| formula | symmetry | system | functional | remark | substitution energy E$_{sub}$ [eV] |
|---|---|---|---|---|---|
| hexagonal molybdenum disilicide | - | O-for-Si substitution (OSi), 1 out of 18 | r2SCAN+D3(BJ) | - | 1.47 |
| Ti$_3$SiN$_2$ | P6$_3$/mmc | Sn-for-Si substitution (SnSi), 1 out of 8 | MS-PBEl | doubtful: it includes the strain energy of another functional's geometry | 0.76 |
| ordered AlP$_{0.25}$As$_{0.5}$Sb$_{0.25}$ | Amm2 | N-for-As substitution (NAs), 1 out of 12 | GGA-PBEsol | - | -0.17 |
| ordered In$_{0.25}$Ga$_{0.75}$P$_{0.75}$Sb$_{0.25}$ | Pm | Si-for-In substitution (SiIn), 1 out of 4 | mBEEF | doubtful: it includes the strain energy of another functional's geometry | 0.72 |
| B2 PdAl | Pm-3m | Na substituting for Pd, 1 in 16 | r²SCAN | - | 2.80 |
| La$_3$NiAl$_5$ | P31m | Sn-for-Al substitution (SnAl) (9-fold site), 1 out of 15 | r2SCAN+rVV10+SOC | doubtful: it includes the strain energy of another functional's geometry | -0.81 |
| Sc$_2$Cu$_2$Zn$_3$ | C2/m | Ga-for-Zn substitution (GaZn) (12-fold site), 1 out of 12 | r²SCAN | - | -0.34 |
| Ag$_6$GeSO$_8$ | I4$_1$/amd | Cd-for-Ag substitution (CdAg) (4-fold site), 1 out of 12 | r2SCAN+rVV10 | - | -1.16 |
| Ir$_2$AuZn$_3$ | P4/mmm | In-for-Zn substitution (InZn) (next to 4 Au, 4 Ir and 6 Zn), 1 out of 12 | optB88-vdW | doubtful: it includes the strain energy of another functional's geometry | 0.57 |
| Ag2Al2S3Te | C2 | Cl substituting for S (site 1 of 2), 1 in 12 | BLYP | doubtful: it includes the strain energy of another functional's geometry | 1.36 |
| Hf$_3$Ni$_4$Ge$_2$Si$_2$ | C2/m | In-for-Si substitution (InSi), 1 out of 6 | PET-OMat-S (machine-learned potential) | - | 2.06 |
| NpAl$_4$ | C2/c | Ni-for-Al substitution (NiAl) (12-fold site), 1 out of 24 | MACE-MPA-0 (machine-learned potential) | not the ground state | 0.42 |
| Ru$_3$Rh$_2$CoAl$_6$ | C2/m | Pd-for-Ru substitution (PdRu) (site 1 of 2), 1 out of 6 | DFT-LDA | doubtful: it includes the strain energy of another functional's geometry | -0.79 |
| Ti6Ir7Al16 | Fm-3m | Ni substituting for Al (13-fold site), 1 in 16 | HSE | - | 1.62 |
| La$_3$Ir$_7$Rh$_2$ | C2/m | Co-for-Rh substitution (CoRh), 1 out of 6 | r²SCAN | - | 0.39 |
| MgRuRhSi | F$\bar{4}$3m | Ge-for-Si substitution (GeSi), 1 out of 8 | r2SCAN+SOC | - | 0.76 |
| La$_2$AsTe | R3m | Br-for-Te substitution (BrTe), 1 out of 13 | r²SCAN | - | -0.05 |
| Cu3Au-type Pt$_3$In | - | W-for-In substitution (WIn), 1 out of 8 | PET-MAD-S 1.6 (machine-learned potential) | - | -0.04 |
| TaCrB4 | P6/mmm | Co substituting for Cr, 1 in 4 | GGA-PBEsol | - | 1.02 |
| LaPdHg | P31m | Zn-for-Pd substitution (ZnPd) (next to 6 Hg and 3 La), 1 out of 9 | AM05 | doubtful: it includes the strain energy of another functional's geometry | 0.62 |
| B2 NiMn | Pm-3m | Hf substituting for Ni, 1 in 16 | GGA-PBEsol | - | 0.45 |
| tungsten digermanide (WGe$_2$) | I4/mmm | Pd-for-W substitution (PdW), 1 out of 9 | GGA-PBEsol | - | 0.51 |
| Sc$_3$CoAl$_5$ | Amm2 | Ni-for-Co substitution (NiCo), 1 out of 4 | GGA-PBEsol | - | -0.35 |
| ordered MgGa$_{4.5}$Al$_{0.5}$ | P4/mmm | Si-for-Ga substitution (SiGa) (site 1 of 4), 1 out of 18 | GGA-PBEsol | - | 0.59 |
| CaTi$_2$O$_4$ | Cmcm | Se-for-O substitution (SeO) (next to 2 Ca and 3 Ti), 1 out of 24 | DFT-LDA | doubtful: it includes the strain energy of another functional's geometry | 6.65 |
| ordered In$_{0.75}$Ga$_{0.25}$Se | Cm | Pb-for-In substitution (PbIn) (site 3 of 3), 1 out of 12 | PET-OMat-S (machine-learned potential) | doubtful: it includes the strain energy of another functional's geometry | 1.06 |
| Ba$_2$LaNbO$_6$ | C2/m | Ag-for-Nb substitution (AgNb), 1 out of 4 | SG4 | doubtful: it includes the strain energy of another functional's geometry | 10.80 |
| rock-salt indium phosphide | - | S-for-P substitution (SP), 1 out of 16 | DFT-LDA | doubtful: it includes the strain energy of another functional's geometry | -1.69 |
| MoReSn$_2$S$_8$ | P1 | Sb-for-Sn substitution (SbSn) (site 1 of 2), 1 out of 6 | r2SCAN+rVV10 | - | 0.62 |
| TiOBr | Pmmn | Se substituting for Br, 1 in 8 | r²SCAN | doubtful: it includes the strain energy of another functional's geometry | 0.60 |
| Cu3Au-type Pt$_3$Sn | - | Sc-for-Sn substitution (ScSn), 1 out of 8 | HSE | doubtful: it includes the strain energy of another functional's geometry | -2.70 |
| W$_3$Se$_2$Te$_4$ | P3m1 | As-for-Se substitution (AsSe) (site 2 of 2), 1 out of 8 | r²SCAN | doubtful: it includes the strain energy of another functional's geometry | 1.36 |